Computed values

*Ta(NH)F + *H → *Ta(NH) + *HF step over N-terminated ε-phase TaN(10$\bar{1}$1); harmonic transition-state theory on optB88-vdW//rev-vdW-DF2 (remark: the same calculation in rev-vdW-DF2 missed its lab check on barriers; a reactant or product has no intact minimum); 200 °C forward rate constant per site at unit coverages, log10(k/s⁻¹): -27.2; 300 °C forward rate constant per site at unit coverages, log10(k/s⁻¹): -19.9; 400 °C forward rate constant per site at unit coverages, log10(k/s⁻¹): -14.9
amorphous In-Ga-Zn-O (In:Ga:Zn = 1:1:2), Zn atom (bonded to 4 O; 3.56 Å from the defect) at an O vacancy (charge 0; the missing O was bonded to 1 Ga and 3 Zn; nearest metals Ga at 1.4 Å, Zn at 1.7 Å, Zn at 2.0 Å, Zn at 2.2 Å and In at 2.9 Å); r2SCAN (remark: not checked against measurements; a learned potential made the glass; with the core hole its sign may differ); initial-state chemical shift of the Zn 1s binding energy from its mean in the defect-free film: -0.16 eV; initial-state contribution to the Zn 1s binding energy shift, referenced to the same atom with no defect present: -0.02 eV
Ir(111) with a quarter monolayer of O adsorbed at fcc hollows in a (2×2) pattern, C atom (bonded to H, 2 C and Mg; one of 5 alike) of intact adsorbed MgCp2, coverage 0.98 per nm²; r2SCAN ΔSCF on r2SCAN+rVV10 geometries (remark: not checked against measurements; partly dissociated, with a bond stretched by over 18%); core-level C 1s binding-energy shift (relative to C bonded to H, 2 C and Mg in gaseous MgCp2, after adding the adsorbate-free surface's work function): -0.41 eV; initial-state part of the C 1s shift (relative to C bonded to H, 2 C and Mg in gaseous MgCp2, after adding the adsorbate-free surface's work function): 2.07 eV; final-state (screening) part of the C 1s shift (relative to C bonded to H, 2 C and Mg in gaseous MgCp2, after adding the adsorbate-free surface's work function): -2.48 eV
OH-terminated SiO$_{2}$(101) (α-cristobalite, single silanols, 4.9 OH nm⁻²), etch step (*O)3SiCl + HF(g) + H2O(g) → (*O)3SiF + HCl(g) + H2O(g) (HF replacing Cl, with H2O as the proton's relay), 1.63 nm² cell; RPBE//r2SCAN+rVV10 (remark: r2SCAN+rVV10 missed its lab check on barriers); reaction barrier measured from the adsorbed initial state: 1.49 eV; transition-state energy minus the sum of the isolated reactant energies: 0.74 eV; max(E$_{later}$ − E$_{earlier}$) over all pairs of states on the reaction pathway, desorption included: 1.49 eV
dissociative attachment (e + CaS → Ca + S⁻, gas phase); ωB97M-V//ωB97X-D3(BJ) (remark: not checked against measurements); thermochemical onset at 0 K: 1.15 eV
reaction SbH$_{2}$(NH$_{2}$)(g) + e⁻ → SbH(NH$_{2}$)⁺(g) + H⁻(g) + e⁻; ωB97M-V//ωB97X-D3(BJ) (remark: not checked against measurements); thermochemical onset at 0 K: 9.16 eV
single Cd atom on freestanding pristine monolayer HfSe$_{2}$ in the 1T phase; r2SCAN+rVV10 (remark: not checked against measurements; may not be converged); trans-sheet penetration energy barrier measured from the as-landed position: 3.87 eV
clean InP(110) surface after uptake of 5.4 H atoms/nm², removal of one surface atom as InH(g), 1.47 nm² cell; RPBE//r2SCAN+rVV10 (remark: not checked against measurements; an upper bound); ΔE$_{removal}$ at the most favorable site found, with any ligands drawn from the surface: 2.98 eV